AlCpI adsorbed on Al/Co-terminated CoAl(110) was studied in rev-vdW-DF2, where its Al-I bond length of the adsorbed species equals 2.53 Å. Within rev-vdW-DF2, Al(CH3CH(CH2)CH3)3I* on Al3Sc(111) with mixed Al/Sc termination (remark: an adsorbate has partly split) is found to have an Al-I bond length of the adsorbed species of 3.08 Å.